DFT results

Within r²SCAN+rVV10, orthorhombic CsI₂TbTe (space group Pnma, No. 62) is found to have a me* of 0.79 m₀.
RaGeO3 (space group R-3m) was studied in r²SCAN, without spin-orbit coupling, over all directions, where its me* equals 0.30 m₀.